SnY8Ge5 (I-4) by HSE06 → computed band gap 0.00 eV